Relaxed structures from a DFT study of these cases:
- an N vacancy with added H near the interface of SiO2 on GaN(1-100)
- an N vacancy near the interface of SiO2 on GaN(1-100)

They can include metastable forms and reference structures, such as a clean host or a free molecule. Learned potentials proposed many of the starting structures, and made any amorphous part.

A periodic cell (Ga80H5N79O70Si35), relaxed in r2SCAN:
269
Lattice="12.7344 0 0 0 10.3688 0 -0.7418 0.9081 25.2844" pbc="T T T"
N 10.883 4.723 0.423
Ga 10.896 2.748 0.588
N 4.569 4.86 0.63
Ga 10.925 7.954 0.634
Ga 1.386 8.062 0.604
N 10.844 9.908 0.628
N 1.458 10.052 0.587
Ga 1.396 2.815 0.672
N 7.704 4.635 0.699
N 1.389 4.768 0.662
Ga 7.728 8.035 0.67
Ga 4.587 2.904 0.796
Ga 4.542 8.079 0.782
N 4.615 10.035 0.81
Ga 7.723 2.721 0.938
N 7.689 10.002 0.887
Ga 12.512 0.259 1.481
Ga 9.326 5.386 1.547
Ga 12.476 5.445 1.468
N 12.504 2.209 1.563
Ga 2.961 5.501 1.59
N 9.329 7.333 1.603
N 12.539 7.397 1.573
Ga 9.336 0.232 1.707
Ga 2.98 0.304 1.679
N 9.396 2.176 1.718
N 2.973 2.255 1.673
Ga 6.161 5.449 1.655
N 2.917 7.443 1.659
N 6.151 7.391 1.664
Ga 6.14 0.288 1.822
N 6.104 2.227 1.827
N 12.494 4.809 3.344
Ga 12.5 2.847 3.405
N 2.963 4.833 3.429
N 9.33 4.797 3.415
Ga 9.328 7.995 3.44
Ga 12.519 8.032 3.405
N 12.516 9.996 3.358
Ga 9.357 2.846 3.514
Ga 2.958 2.879 3.495
N 6.14 4.824 3.493
Ga 2.938 8.05 3.485
Ga 6.145 8.024 3.5
N 2.959 10.007 3.486
N 9.334 9.953 3.509
Ga 6.137 2.876 3.603
N 6.136 9.973 3.594
Ga 10.93 5.444 4.335
Ga 1.343 5.455 4.331
N 10.935 7.392 4.347
Ga 1.344 0.276 4.353
Ga 4.532 0.275 4.448
Ga 7.754 0.254 4.442
Ga 10.947 0.251 4.358
N 1.347 2.232 4.369
N 7.762 2.213 4.445
N 10.95 2.207 4.399
Ga 7.753 5.447 4.392
Ga 4.536 5.467 4.403
N 1.349 7.405 4.381
N 4.535 7.412 4.406
N 7.742 7.391 4.399
N 4.526 2.229 4.456
Ga 1.353 2.866 6.209
Ga 10.922 2.859 6.225
N 1.356 4.82 6.184
N 4.546 4.823 6.244
N 7.741 4.812 6.235
N 10.915 4.812 6.188
Ga 1.369 8.047 6.212
Ga 4.544 8.045 6.247
Ga 7.724 8.038 6.235
Ga 10.916 8.038 6.18
N 1.359 10.004 6.193
N 10.926 9.993 6.197
Ga 4.54 2.87 6.275
Ga 7.748 2.86 6.271
N 4.539 9.997 6.263
N 7.735 9.99 6.264
Ga 2.941 0.273 7.145
Ga 9.34 0.269 7.138
Ga 12.509 0.272 7.118
N 2.935 2.228 7.147
N 12.505 2.225 7.14
Ga 2.938 5.464 7.145
Ga 12.501 5.453 7.124
N 9.329 7.4 7.106
N 12.506 7.402 7.097
Ga 6.135 0.265 7.169
N 6.147 2.224 7.174
N 9.342 2.224 7.18
Ga 6.148 5.456 7.167
Ga 9.339 5.45 7.152
N 2.954 7.415 7.159
N 6.131 7.407 7.176
Ga -0.24 8.043 8.91
Ga 9.315 8.051 8.93
N -0.23 10.004 8.945
Ga -0.244 2.881 8.962
Ga 2.95 2.872 8.973
Ga 6.147 2.868 9.007
Ga 9.322 2.868 9.022
N -0.24 4.824 8.971
N 2.938 4.823 8.986
N 6.153 4.822 9.014
N 9.336 4.812 9.003
Ga 6.116 8.039 9.03
Ga 2.968 8.061 9.012
N 2.95 10.011 8.973
N 6.13 9.992 8.996
N 9.326 10.01 8.968
N 1.369 7.409 9.845
N 10.892 7.388 9.798
N 1.343 2.246 9.868
N 4.547 2.207 9.88
N 10.923 2.252 9.94
Ga 10.925 5.448 9.948
Ga 1.339 5.476 9.913
Ga 4.535 5.469 9.91
N 7.749 7.389 9.868
Ga 4.534 10.612 9.926
Ga 7.725 10.649 9.885
Ga 1.36 10.653 9.876
Ga 10.925 10.664 9.867
N 7.727 2.239 9.966
Ga 7.758 5.437 9.95
N 4.524 7.42 10.009
Ga 0.876 8.099 11.6
Ga 11.054 8.06 11.61
Ga 1.347 2.928 11.662
Ga 4.528 2.864 11.681
N 4.543 4.817 11.714
Ga 7.817 8.051 11.662
N 1.363 9.967 11.667
N 7.726 10 11.692
N 10.907 10.018 11.671
Ga 7.705 2.863 11.826
Ga 10.954 2.888 11.783
N 7.803 4.809 11.83
N 1.306 4.924 11.781
N 10.975 4.852 11.84
N 4.522 9.969 11.751
Ga 4.548 8.024 11.918
N 2.914 2.226 12.522
N -0.178 2.088 12.635
N 6.298 7.359 12.64
N 9.449 7.447 12.622
Ga 9.324 10.614 12.595
N 6.082 2.161 12.74
N 9.34 2.187 12.655
Ga 6.14 5.412 12.672
Ga 2.971 5.49 12.725
Ga -0.228 10.431 12.657
Ga 2.914 10.568 12.701
Ga 6.125 10.558 12.68
Ga 9.39 5.47 12.807
Ga -0.205 5.654 12.896
N 3.287 7.319 13.257
H 9.349 2.464 13.638
O -0.138 9.032 13.941
Si 2.858 2.861 14.155
O 2.709 4.437 14.168
O 5.984 4.434 14.206
Si 9.343 8.185 14.245
O 6.187 9.568 14.215
O 9.355 9.781 14.195
H 2.782 10.261 14.183
Si 0.006 2.539 14.279
Si 5.741 2.862 14.341
Si 6.46 7.99 14.286
O -0.407 4.145 14.389
H 11.384 4.346 14.626
O 9.698 4.931 14.609
Si 12.184 7.586 14.557
O 1.495 2.252 14.814
O 4.246 2.399 14.82
O 7.943 7.616 14.853
Si 3.771 7.443 14.957
O 10.616 7.614 15.038
O 11.683 1.647 15.106
O 5.375 7.118 15.097
O 6.631 2.172 15.47
O 3.752 8.904 15.733
O 2.989 6.412 15.942
O 0.172 7.163 15.926
Si 9.445 4.634 16.199
O 10.432 3.392 16.541
O 7.957 4.118 16.494
Si 11.384 2.113 16.637
Si 7.29 2.695 16.838
O 8.282 1.47 17.115
O 0.047 2.585 17.272
O 9.769 5.76 17.306
Si 3.964 9.158 17.328
O 10.77 0.901 17.488
Si 0.173 7.526 17.503
Si 2.892 6.406 17.566
O 0.469 9.12 17.575
O 2.851 10.283 17.71
O 3.722 7.714 18.046
O 5.352 9.643 18.037
O 6.375 2.946 18.129
O 1.358 6.572 18.069
Si 9.33 1.036 18.229
O 3.522 5.079 18.242
O 11.556 7.269 18.334
Si 1.485 9.951 18.511
Si 10.182 6.499 18.686
Si 0.469 2.449 18.829
O 8.926 10.013 18.849
O 0.843 0.915 19.122
O 1.693 3.42 19.068
O 8.971 7.475 19.125
O 9.423 2.238 19.315
O 4.198 2.757 19.419
Si 3.148 3.975 19.374
Si 5.786 2.518 19.568
Si 5.662 9.811 19.645
O 1.849 8.953 19.701
O 11.976 2.909 19.759
O 6.106 0.978 19.894
Si 8.547 8.838 19.871
O 10.463 5.565 19.995
O 6.935 8.893 20.107
Si 10.612 2.364 20.419
O 4.327 9.531 20.544
O 6.416 3.374 20.796
O 10.89 0.861 20.909
O 3.124 4.609 20.854
O 3.313 7.187 20.924
Si 2.934 8.736 20.856
O 8.178 5.295 21.18
O 5.475 5.777 21.219
O 9.442 9.039 21.224
Si 9.775 5.033 21.368
O 10.108 3.448 21.5
Si 3.878 5.84 21.544
Si 6.697 4.764 21.566
O 12.071 8.968 21.782
Si 10.721 9.883 21.79
O 2.08 9.134 22.16
O 10.351 5.721 22.747
Si 0.595 9.285 22.793
O 3.485 5.774 23.124
O 0.32 10.875 23.101
O 6.696 4.688 23.189
O 10.527 10.445 23.287
O 2.627 0.921 23.827
O 8.208 11.065 23.805
O 8.267 6.624 23.938
O 5.424 11.102 23.869
Si 9.871 6.473 24.112
O 5.624 6.841 24.119
Si 1.09 1.305 24.247
O 0.55 8.431 24.159
Si 9.742 1.055 24.268
Si 6.894 5.878 24.256
O 10.087 2.62 24.355
O 0.773 2.868 24.352
Si 4.035 6.636 24.365
O 10.438 7.938 24.352
H 7.032 8.755 24.445
Si 6.858 1.19 24.531
Si 4.027 1.33 24.487
O 4.076 2.926 24.535
O 3.468 8.116 24.501
O 6.958 2.761 24.661
H 0.678 6.023 24.983

A periodic cell (Ga80H5N79O70Si35), relaxed in r2SCAN:
269
Lattice="12.7344 0 0 0 10.3688 0 -0.7418 0.9081 25.2844" pbc="T T T"
N 10.886 4.713 0.4
Ga 10.9 2.739 0.58
N 4.57 4.859 0.627
Ga 10.928 7.944 0.627
Ga 1.391 8.057 0.604
N 10.847 9.899 0.625
N 1.462 10.047 0.587
Ga 1.4 2.81 0.673
N 7.704 4.63 0.69
N 1.393 4.763 0.659
Ga 7.731 8.031 0.669
Ga 4.59 2.902 0.796
Ga 4.546 8.079 0.789
N 4.619 10.034 0.811
Ga 7.727 2.716 0.936
N 7.693 9.999 0.884
Ga 12.515 0.252 1.481
Ga 9.33 5.378 1.536
Ga 12.477 5.437 1.46
N 12.507 2.203 1.56
Ga 2.963 5.497 1.591
N 9.333 7.325 1.598
N 12.541 7.389 1.568
Ga 9.341 0.226 1.706
Ga 2.983 0.3 1.682
N 9.401 2.171 1.713
N 2.977 2.251 1.673
Ga 6.163 5.445 1.652
N 2.92 7.439 1.661
N 6.155 7.388 1.664
Ga 6.145 0.285 1.823
N 6.108 2.224 1.825
N 12.497 4.803 3.337
Ga 12.504 2.841 3.404
N 2.966 4.828 3.428
N 9.336 4.791 3.406
Ga 9.334 7.988 3.437
Ga 12.522 8.024 3.403
N 12.52 9.989 3.357
Ga 9.364 2.84 3.511
Ga 2.961 2.873 3.496
N 6.144 4.819 3.489
Ga 2.941 8.045 3.488
Ga 6.151 8.02 3.502
N 9.339 9.947 3.507
N 2.963 10.002 3.487
Ga 6.143 2.871 3.602
N 6.141 9.968 3.595
Ga 1.345 5.448 4.331
Ga 10.935 5.437 4.332
N 10.939 7.386 4.347
Ga 7.76 0.249 4.443
Ga 10.952 0.244 4.36
Ga 1.347 0.27 4.355
N 1.35 2.226 4.369
N 7.768 2.208 4.442
N 10.954 2.2 4.399
Ga 7.759 5.441 4.388
Ga 4.54 5.462 4.401
N 1.351 7.399 4.381
N 4.54 7.407 4.406
N 7.748 7.385 4.399
Ga 4.536 0.27 4.45
N 4.531 2.224 4.454
Ga 1.357 2.859 6.211
Ga 10.929 2.853 6.227
N 1.358 4.814 6.184
N 4.549 4.817 6.24
N 7.748 4.807 6.23
N 10.922 4.806 6.186
Ga 1.371 8.04 6.214
Ga 4.548 8.04 6.249
Ga 7.732 8.032 6.237
Ga 10.922 8.031 6.182
N 1.363 9.997 6.195
N 10.932 9.986 6.199
Ga 4.546 2.864 6.274
Ga 7.756 2.854 6.27
N 4.544 9.991 6.265
N 7.742 9.984 6.264
Ga 2.944 0.267 7.15
Ga 9.347 0.264 7.141
Ga 12.515 0.266 7.124
N 2.941 2.221 7.146
N 12.51 2.218 7.145
Ga 12.506 5.444 7.131
Ga 2.94 5.457 7.145
N 9.335 7.395 7.111
N 12.509 7.394 7.101
Ga 6.142 0.26 7.17
N 6.154 2.218 7.17
N 9.349 2.219 7.18
Ga 9.347 5.444 7.151
Ga 6.152 5.45 7.159
N 2.958 7.408 7.159
N 6.137 7.402 7.177
Ga -0.237 8.033 8.916
Ga 9.326 8.046 8.936
Ga -0.235 2.871 8.973
Ga 2.955 2.864 8.974
Ga 6.155 2.863 9.003
Ga 9.336 2.864 9.024
N -0.235 4.816 8.979
N 2.939 4.816 8.984
N 6.156 4.818 9.002
N 9.346 4.808 9.001
Ga 6.121 8.036 9.03
Ga 2.97 8.053 9.014
N -0.223 9.994 8.951
N 2.952 10.003 8.979
N 6.139 9.987 8.998
N 9.334 10.004 8.972
N 1.373 7.398 9.848
N 10.897 7.382 9.815
N 1.356 2.234 9.871
N 4.558 2.201 9.875
N 10.93 2.247 9.949
Ga 7.761 5.432 9.935
Ga 1.342 5.462 9.932
Ga 4.538 5.462 9.9
N 7.756 7.387 9.874
Ga 1.364 10.642 9.892
Ga 4.539 10.608 9.924
Ga 7.734 10.645 9.887
Ga 10.934 10.66 9.874
N 7.736 2.233 9.961
Ga 10.932 5.44 9.963
N 4.529 7.414 10.008
Ga 0.879 8.079 11.599
Ga 11.086 8.058 11.626
Ga 1.363 2.911 11.672
Ga 4.539 2.864 11.677
N 4.548 4.816 11.701
Ga 7.817 8.054 11.66
N 1.364 9.949 11.69
N 4.529 9.963 11.747
N 7.737 10 11.703
N 10.915 10.014 11.677
Ga 7.718 2.865 11.818
Ga 10.978 2.877 11.807
N 7.793 4.811 11.803
N 10.96 4.841 11.849
N 1.313 4.908 11.794
Ga 4.542 8.019 11.914
N 2.942 2.213 12.525
N -0.154 2.073 12.631
N 6.3 7.363 12.647
Ga 9.341 10.625 12.59
N 6.101 2.167 12.733
N 9.347 2.189 12.661
Ga 6.14 5.413 12.656
Ga 2.974 5.466 12.726
N 9.465 7.45 12.652
Ga -0.224 10.446 12.674
Ga 2.922 10.566 12.703
Ga 6.125 10.567 12.674
Ga 9.369 5.452 12.789
Ga -0.229 5.468 13.019
N 3.279 7.307 13.257
H 9.358 2.466 13.645
O -0.264 9.017 13.986
Si 2.899 2.833 14.171
O 2.822 4.415 14.183
O 5.978 4.454 14.195
Si 9.276 8.205 14.222
O 6.17 9.581 14.216
O 9.409 9.782 14.203
H 2.801 10.235 14.181
Si 0.056 2.622 14.272
Si 5.77 2.877 14.331
O -0.284 4.17 14.343
Si 6.426 8.002 14.288
Si 12.249 7.518 14.528
O 9.388 5.066 14.601
O 1.542 2.212 14.812
O 4.299 2.356 14.824
O 7.911 7.666 14.89
Si 3.754 7.434 14.954
O 11.74 1.678 15.084
O 5.36 7.117 15.105
O 10.545 7.611 15.159
O 6.73 2.26 15.444
O 3.74 8.899 15.728
H 10.329 6.987 15.913
O 2.96 6.42 15.951
O 0.089 7.13 15.972
Si 9.371 4.651 16.148
O 10.325 3.392 16.435
Si 11.352 2.178 16.569
O 7.936 4.192 16.708
Si 7.262 2.735 16.885
O 9.866 5.891 17.136
O 8.208 1.48 17.191
O -0.051 2.729 17.281
Si 3.966 9.164 17.318
O 10.745 0.951 17.418
Si 0.186 7.532 17.538
Si 2.897 6.408 17.578
O 0.494 9.119 17.555
O 2.866 10.303 17.692
O 3.716 7.726 18.048
O 5.358 9.641 18.024
O 6.24 2.932 18.102
O 1.364 6.575 18.094
Si 9.339 1.055 18.217
O 3.531 5.086 18.26
O 11.562 7.294 18.374
Si 1.491 9.991 18.48
Si 10.181 6.506 18.65
Si 0.428 2.505 18.805
O 8.998 10.006 18.831
O 0.814 0.961 19.022
O 1.659 3.467 19.044
O 8.959 7.47 19.071
O 9.445 2.244 19.314
Si 3.117 3.984 19.385
O 4.13 2.736 19.464
Si 5.724 2.513 19.568
Si 5.666 9.812 19.632
O 1.842 9.025 19.701
O 11.987 2.918 19.818
Si 8.568 8.841 19.841
O 6.084 0.982 19.895
O 10.4 5.508 19.914
O 6.959 8.911 20.075
Si 10.611 2.363 20.438
O 4.34 9.51 20.537
O 6.379 3.388 20.77
Si 2.928 8.749 20.845
O 10.88 0.857 20.923
O 3.087 4.618 20.864
O 3.268 7.189 20.892
O 8.143 5.303 21.154
O 5.442 5.792 21.212
O 9.462 9.007 21.198
Si 9.737 5.028 21.335
O 10.075 3.45 21.503
Si 3.845 5.856 21.537
Si 6.663 4.772 21.55
O 12.081 8.963 21.777
Si 10.724 9.867 21.787
O 2.087 9.134 22.161
O 10.334 5.746 22.693
Si 0.601 9.282 22.794
O 3.461 5.801 23.118
O 0.32 10.871 23.103
O 6.675 4.684 23.171
O 10.52 10.419 23.287
O 2.629 0.918 23.827
O 8.209 11.06 23.801
O 8.261 6.607 23.92
O 5.426 11.102 23.868
Si 9.867 6.466 24.087
O 5.62 6.836 24.111
Si 1.093 1.301 24.249
Si 6.886 5.868 24.246
O 0.553 8.426 24.158
Si 9.745 1.042 24.266
O 10.098 2.606 24.347
O 10.432 7.929 24.34
O 0.775 2.864 24.351
Si 4.03 6.642 24.365
H 7.036 8.747 24.444
Si 6.861 1.19 24.529
Si 4.029 1.328 24.488
O 4.078 2.924 24.534
O 3.473 8.125 24.504
O 6.966 2.761 24.655
H 0.685 6.016 24.979

A periodic cell (Ga80H5N79O70Si35, charge -1, net moment 1 μB), relaxed in r2SCAN:
269
Lattice="12.7344 0 0 0 10.3688 0 -0.7418 0.9081 25.2844" pbc="T T T"
N 10.875 4.715 0.409
Ga 10.895 2.741 0.58
N 4.563 4.865 0.621
Ga 10.923 7.947 0.629
Ga 1.385 8.062 0.602
N 10.841 9.902 0.627
N 1.457 10.052 0.581
Ga 1.394 2.814 0.67
N 7.694 4.635 0.684
N 1.385 4.768 0.655
Ga 7.724 8.036 0.665
Ga 4.584 2.908 0.793
Ga 4.54 8.084 0.787
N 4.614 10.039 0.805
Ga 7.722 2.722 0.932
N 7.688 10.005 0.878
Ga 12.511 0.256 1.482
Ga 9.32 5.383 1.539
Ga 12.471 5.441 1.464
N 12.502 2.207 1.557
Ga 2.956 5.502 1.59
N 9.324 7.331 1.593
N 12.537 7.394 1.566
Ga 9.335 0.231 1.705
Ga 2.979 0.306 1.679
N 9.394 2.175 1.709
N 2.972 2.257 1.667
Ga 6.156 5.451 1.65
N 2.915 7.444 1.657
N 6.149 7.394 1.659
Ga 6.14 0.29 1.82
N 6.103 2.23 1.819
N 12.492 4.808 3.335
Ga 12.5 2.846 3.404
N 2.961 4.833 3.423
N 9.329 4.796 3.404
Ga 9.326 7.994 3.437
Ga 12.518 8.029 3.405
N 12.517 9.995 3.353
Ga 9.358 2.845 3.51
Ga 2.957 2.879 3.494
N 6.139 4.825 3.483
Ga 2.936 8.049 3.488
Ga 6.146 8.025 3.501
N 2.959 10.007 3.481
N 9.333 9.952 3.502
Ga 6.139 2.877 3.599
N 6.137 9.974 3.587
Ga 10.929 5.443 4.335
Ga 1.341 5.454 4.334
N 10.931 7.391 4.338
Ga 10.947 0.25 4.359
Ga 1.344 0.274 4.356
Ga 4.533 0.275 4.448
Ga 7.755 0.254 4.442
N 1.347 2.231 4.363
N 4.527 2.229 4.446
N 7.763 2.213 4.436
N 10.949 2.206 4.392
Ga 7.753 5.447 4.39
Ga 4.535 5.467 4.401
N 1.347 7.405 4.378
N 4.535 7.412 4.399
N 7.742 7.391 4.394
Ga 1.355 2.865 6.212
Ga 10.926 2.86 6.226
N 1.354 4.818 6.179
N 4.547 4.821 6.232
N 7.745 4.813 6.226
N 10.917 4.812 6.18
Ga 1.365 8.041 6.222
Ga 4.544 8.043 6.25
Ga 7.726 8.037 6.241
Ga 10.915 8.036 6.182
N 1.362 10 6.188
N 10.927 9.992 6.19
Ga 4.544 2.869 6.272
Ga 7.753 2.86 6.27
N 4.543 9.995 6.256
N 7.737 9.99 6.257
Ga 2.944 0.267 7.149
Ga 9.343 0.269 7.14
Ga 12.511 0.27 7.121
N 2.941 2.222 7.135
N 12.507 2.223 7.134
Ga 2.938 5.462 7.148
Ga 12.501 5.454 7.135
N 9.329 7.401 7.106
N 12.497 7.401 7.089
Ga 6.138 0.264 7.171
N 6.152 2.222 7.163
N 9.345 2.225 7.173
Ga 6.148 5.456 7.162
Ga 9.343 5.452 7.155
N 2.958 7.411 7.153
N 6.131 7.407 7.171
Ga -0.242 8.039 8.926
Ga 9.326 8.047 8.946
N -0.23 10.002 8.937
Ga -0.235 2.875 8.971
Ga 2.958 2.865 8.97
Ga 6.155 2.868 9.003
Ga 9.335 2.874 9.025
N -0.24 4.816 8.971
N 2.943 4.816 8.976
N 6.155 4.822 8.995
N 9.343 4.817 8.997
Ga 2.957 8.045 9.028
Ga 6.115 8.038 9.037
N 2.961 9.997 8.967
N 6.138 9.991 8.991
N 9.329 10.009 8.962
N 1.359 2.221 9.847
N 1.343 7.401 9.81
N 10.896 7.393 9.813
N 4.559 2.199 9.868
N 10.929 2.253 9.94
Ga 7.758 5.441 9.94
Ga 1.34 5.476 9.926
Ga 4.537 5.465 9.908
N 7.747 7.394 9.867
Ga 1.368 10.625 9.874
Ga 4.541 10.604 9.928
Ga 7.733 10.651 9.888
Ga 10.926 10.663 9.863
N 7.737 2.24 9.954
Ga 10.933 5.455 9.966
N 4.529 7.416 10.017
Ga 1.386 2.907 11.646
Ga 4.549 2.87 11.673
N 4.555 4.816 11.701
Ga 0.989 7.969 11.71
Ga 11.12 8.034 11.661
Ga 7.834 8.059 11.668
N 1.385 9.941 11.662
N 4.544 9.956 11.746
N 7.741 10.012 11.694
N 10.908 10.025 11.665
Ga 7.725 2.878 11.818
Ga 10.973 2.9 11.802
N 7.793 4.817 11.796
N 1.33 4.874 11.769
N 10.964 4.852 11.845
Ga 4.581 8.012 11.951
N 2.954 2.199 12.513
Ga -0.204 10.497 12.522
N -0.144 2.085 12.604
N 9.435 7.466 12.616
Ga 9.342 10.633 12.596
N 6.109 2.169 12.728
N 9.351 2.202 12.66
Ga 6.147 5.425 12.667
Ga 2.968 5.495 12.731
N 6.336 7.37 12.675
Ga 2.93 10.553 12.69
Ga 6.138 10.567 12.676
Ga 9.369 5.489 12.794
Ga -0.19 5.457 13.002
N 3.452 7.25 13.337
H 9.358 2.493 13.64
O -0.064 9.064 14.141
Si 2.906 2.831 14.152
O 2.789 4.408 14.165
O 5.972 4.45 14.198
Si 9.38 8.198 14.231
O 6.191 9.592 14.22
O 9.449 9.798 14.192
H 2.821 10.212 14.169
Si 0.077 2.598 14.257
Si 5.776 2.873 14.327
O -0.297 4.133 14.332
Si 6.509 8.021 14.318
Si 12.187 7.387 14.514
O 9.3 5.077 14.588
O 1.562 2.189 14.803
O 4.301 2.361 14.817
O 7.989 7.713 14.904
Si 3.883 7.38 15.006
O 10.65 7.608 15.024
H 0.134 9.517 14.978
O 11.831 1.595 15.092
O 5.494 7.143 15.209
O 6.719 2.232 15.444
O 3.77 8.857 15.756
O 0.195 7.068 15.91
O 3.103 6.349 16
Si 9.331 4.639 16.128
O 10.199 3.269 16.217
Si 11.291 2.155 16.51
O 7.889 4.175 16.705
Si 7.229 2.722 16.89
O 10.701 0.903 17.34
O 8.142 1.457 17.256
O -0.214 2.819 17.317
O 9.874 5.669 17.269
Si 3.988 9.143 17.334
Si 0.21 7.454 17.476
O 0.532 9.055 17.478
Si 2.951 6.381 17.611
O 2.88 10.286 17.688
O 5.375 9.636 18.035
O 6.18 2.91 18.097
O 1.401 6.535 18.078
O 3.727 7.723 18.098
Si 9.34 1.046 18.205
O 3.576 5.073 18.331
O 11.599 7.233 18.329
Si 1.481 9.962 18.427
Si 10.21 6.457 18.636
Si 0.395 2.502 18.776
O 0.748 0.936 18.882
O 9.022 10.026 18.889
O 1.683 3.406 18.96
O 9.008 7.468 19.05
O 9.539 2.271 19.253
Si 3.104 3.951 19.408
O 4.125 2.713 19.548
Si 5.722 2.492 19.581
Si 5.683 9.79 19.64
O 1.818 9.047 19.692
Si 8.591 8.814 19.839
O 6.089 0.962 19.92
O 12.063 2.887 19.916
O 10.443 5.548 19.978
O 6.976 8.884 20.073
Si 10.635 2.363 20.445
O 4.344 9.476 20.531
O 6.413 3.37 20.765
Si 2.915 8.737 20.822
O 10.841 0.85 20.941
O 3.004 4.597 20.885
O 3.232 7.17 20.882
O 8.137 5.314 21.157
O 5.398 5.74 21.199
O 9.462 8.972 21.219
Si 9.736 5.032 21.346
O 10.054 3.444 21.495
Si 6.658 4.764 21.54
Si 3.8 5.831 21.53
O 12.08 8.965 21.777
Si 10.712 9.854 21.795
O 2.085 9.131 22.147
O 10.322 5.718 22.726
Si 0.603 9.286 22.786
O 3.439 5.802 23.119
O 0.321 10.876 23.094
O 6.671 4.69 23.164
O 10.52 10.405 23.3
O 2.627 0.924 23.821
O 8.208 11.065 23.797
O 8.252 6.62 23.926
O 5.424 11.111 23.862
Si 9.857 6.463 24.099
O 5.61 6.837 24.096
Si 1.089 1.306 24.243
Si 6.879 5.873 24.24
O 0.556 8.434 24.153
Si 9.745 1.04 24.266
O 10.1 2.604 24.346
O 0.773 2.868 24.347
O 10.432 7.924 24.346
Si 4.021 6.646 24.358
H 7.02 8.754 24.439
Si 6.859 1.196 24.525
Si 4.026 1.334 24.484
O 4.074 2.93 24.529
O 3.469 8.131 24.499
O 6.965 2.768 24.649
H 0.676 6.022 24.976
